DFT results

Q: What does PBE0-D3(BJ) give for the gas-phase reaction Zn(mmp)2 → Zn(mmp) + mmp (mmp: 1-methoxy-2-methyl-2-propoxo)?
A: The shortest Zn-O bond length to the leaving ligand in the reactant is 1.820 Å, the longest Zn-O bond length to the leaving ligand in the reactant is 2.237 Å, the total bond order to the leaving ligand (Wiberg-Mayer analysis) is 0.47, the Q_Bader(L), L = leaving ligand, reactant geometry is -0.65 e and the vertical electronic dissociation energy (unrelaxed fragments) is 407 kJ mol⁻¹.